Computed values

compound	space group	method	density [g/cm³]	energy above competing phases [meV/atom]	cohesive energy [eV/atom]	measured
Co1 O6 Sb1 Sr2	#2	PBE	5.82	75	4.87	-
rock-salt CsBr	-	r2SCAN	3.61	6	3.03	CsBr (Pm-3m): density = 4.43 g/cm³ (initial density of shock specimen), cohesive energy = 591 kJ/mol (heats of formation)